According to PBEsol on HSE06 geometries, Ca on Hf's site next to Sn on Hf's site in monoclinic HfO2 (space group P21/c) (charge -1, spin 1/2, about C1 symmetry, nucleus: Hf with 7 O at 1.98 to 2.32 Å, 2.09 Å from the atom with the most spin) (remark: this charge is never the stable one; the isotropic part lacks core polarization) has an isotropic hyperfine coupling constant of ¹⁷⁷Hf of -15.5 MHz and a dipolar ¹⁷⁷Hf hyperfine coupling constant T (A∥ = a_iso + 2T) of 1.17 MHz.